DFT results

We ran DFT (LDA) on GdP (Fm-3m, no. 225) and found that its density of states N(E) averaged over approximately E<sub>F</sub> ± 0.2 eV is 0.125 states/eV per atom, its spin polarisation of the electronic states near the Fermi level is 14.44 % and its maximum spin magnetic moment on a single atom is 7.064 Bohr magnetons. We ran DFT-PBEsol on PdCuIn<sub>4</sub> (100) (I422, no. 97) (9.9 Å thick film) (remark: doubtful) and found that its density of states N(E) averaged over approximately E<sub>F</sub> ± 0.2 eV is 0.423 states/eV per atom. We ran r²SCAN+SOC on CaRhN (110) (P4/mmm, no. 123) (7.5 Å thick film) and found that its density of states N(E) averaged over approximately E<sub>F</sub> ± 0.2 eV is 0.398 states/eV per atom. We ran r²SCAN+D3(BJ)+SOC on Ir<sub>7</sub>Rh<sub>2</sub> (P-31m, no. 162) and found that its density of states N(E) averaged over approximately E<sub>F</sub> ± 0.2 eV is 0.962 states/eV per atom.